DFT results

## SiO₂/Si(001) interface (model 3), Si dangling bond (backed by three Si, a centre of the Pb family) with added SH near the interface, depth in Si = 0.9 Å, relative to interface 1
HSE06 results
remark: one site in one model; shallow levels aren't counted; a lower structure may be missing
stable charge q for EV ≤ EF ≤ EC of Si: 0.00 e